the gas-phase reaction Hf(CH3O)(MeCp)2(CH3) + cyclo[OSiH2OSiH2] → Hf(OSiH2OSiH2(cyclo[C(CH3)CHCHCHCH]))(CH3O)(MeCp)(CH3), second reactant: a molecular model of a siloxane ring of two Si; surface modeled: silica; r2SCAN-D4//ωB97X-D3(BJ) (remark: not checked against measurements); H(TS) − H(separated reactants) at 298 K on the singlet (S = 0) surface: 56.0 kJ/mol
reaction RuCl2(CO)3* → RuCl2(CO)2* + CO* on Ru/Si-terminated CsCl-type RuSi(110) precovered with 10.3 H per nm², in-plane cell area 0.97 nm²; harmonic transition-state theory on optB88-vdW//rev-vdW-DF2 (remark: the same calculation in rev-vdW-DF2 missed its lab check on clean surfaces' barriers; may be too fast, as any rise to the separated fragments isn't counted); log10(k_f/s⁻¹) at 200 °C: 8.6; log10(k_f/s⁻¹) at 300 °C: 9.3; log10(k_f/s⁻¹) at 400 °C: 9.8; log10 of the unblocked reaction probability per gas-surface encounter at 300 °C (no blocking by the layer): 0.0
CdF2 (bulk) (Fm-3m), etch reaction CdF2(s) + 2 HNMe2(g) → Cd(NMe2)2(g) + 2 HF(g); r2SCAN+rVV10; overall ΔE per removed atom: 4.64 eV
diamond cubic Si (Fd-3m), Ga on Si's site next to S on Si's site, charge 0, spin 1/2, about C3v symmetry, nucleus: S with 3 Si at 2.39 to 2.40 Å and 1 Ga at 2.59 Å, part of the defect, 2.39 Å from the atom with the most spin; HSE06 (remark: probably depends on the cell's size; the isotropic part lacks core polarization); smallest-magnitude principal value of the ³³S hyperfine tensor: 238 MHz; ³³S A-tensor eigenvalue with the middle absolute value: 238 MHz; ³³S HFC tensor principal component (largest in magnitude): 246 MHz
ZrSiO4 (I41/amd), La on Zr's site, net spin 2 μB at charge +1 and 1 μB at charge 0; DD-r2SCAN; charge-state transition level (+1/0) referenced to the VBM: 0.76 eV; charge-state transition level (+1/0) under the CBM: 6.92 eV
GeS2 (amorphous), reaction S-S + HBr → S-Br + H-S of one molecule with one S-S bond, d(S–S) = 2.06 Å for a single typical bond, attacked S: 1 S, 1 Ge, leaving S: 1 S, 1 Ge, 102° to the bond; r2SCAN+rVV10 (remark: a learned potential made the glass; the highest of 2 saddles; rough, as the saddle's unstable mode wasn't resolved; a higher saddle may lie on the way); zero-point energy correction to the transition-state energy relative to the free gas and the empty glass: 0.07 eV
gaseous SbCl3(py), name: trichloro(pyridine)antimony; binary-encounter-Bethe (BEB) theory on G0W0 levels//ωB97X-D3(BJ) (remark: not checked against measurements); electron-impact ionisation rate coefficient for Maxwellian electrons at kT = 2 eV: 7.6e-16 m³/s; electron-impact ionisation rate coefficient for Maxwellian electrons at kT = 3 eV: 6.4e-15 m³/s; electron-impact ionisation rate coefficient for Maxwellian electrons at kT = 5 eV: 4.1e-14 m³/s; electron-impact ionisation rate coefficient for Maxwellian electrons at kT = 10 eV: 2.1e-13 m³/s
Ga7AlAs8 (F-43m, cubic), Na_Ga, ordered alloy, 24g, As×4 at 2.46 Å on average; HSE06; r_min(Na–As), charge state q = 0: 2.69 angstrom; displacement of Na from the lattice site in charge state 0: 0.51 angstrom; r_min(Na–As), charge state q = -1: 2.65 angstrom; displacement of Na from the lattice site in charge state -1: 0.44 angstrom; r_min(Na–As), charge state q = -2: 2.59 angstrom; displacement of Na from the lattice site in charge state -2: 0.06 angstrom
dissociation of adsorbed SiBr3Cl to adsorbed SiBr2Cl and Br on Sc/Si-terminated ScSi(010) (unit cell with c < a < b); harmonic transition-state theory on optB88-vdW//rev-vdW-DF2 (remark: the same calculation in rev-vdW-DF2 missed its lab check on barriers; it probably has a faster way to split; the saddle is mainly another motion than the bond's breaking); log10(k_f/s⁻¹) at 200 °C: 12.2; log10(k_f/s⁻¹) at 300 °C: 12.2; log10(k_f/s⁻¹) at 400 °C: 12.2; 300 °C reverse rate constant per site at unit coverages, log10(k/s⁻¹): 0.0; base-10 logarithm of the reactive sticking coefficient at 300 °C: 0.0
BiSbTe3 (P2/m), W on Bi's site, an ordered alloy, with the pure elements as reservoirs; rev-vdW-DF2 with HSE06 band edges (remark: an unsure finite-size correction; not checked against measurements); formation energy with the Fermi level at midgap: 2.28 eV; most stable charge state with the Fermi level at midgap: 0.00 e
CH3CHCHC(CH3)O on Al/Ru-terminated RuAl(110); rev-vdW-DF2 (remark: this method missed its lab check); E_ad (negative = bound): -2.45 eV; ΔE_form with CH4, H2O and H2 gases as the energy reference: 2.95 eV
non-crystalline In-Zn oxide of metal composition In:Zn = 1:2, Zn atom (bonded to 4 O at 1.94 to 2.06 Å), defect-free quenched configuration #5; HSE06 on r2SCAN geometries (remark: such values missed their lab check; a learned potential made the glass); ⁶⁷Zn NQCC (C_Q): 38.8 MHz